Simulation summary

| formula | space group | case | functional | remark | result |
|---|---|---|---|---|---|
| TiTaN2 | I41/amd | vacancy-mediated migration of Pd, ordered-alloy cell, substitutional defect at N as a complex with a N monovacancy | RPBE on r²SCAN geometries | not checked against measurements | binding energy of the solute–vacancy pair (positive values mean binding) 0.38 eV |
| dissociation of adsorbed CH3CH2C into CH3CHC* and H* on Si-terminated Mo5Si3(110) | - | - | harmonic transition-state theory on rev-vdW-DF2 | this method missed its lab check on barriers | log10(kf/s⁻¹) at 200 °C 8.3; log10(kf/s⁻¹) at 300 °C 9.1; log10(kf/s⁻¹) at 400 °C 9.6; log₁₀(k_−1/s⁻¹), reverse step, per site with θ = 1 for each reacting adsorbate, T = 300 °C 8.1 |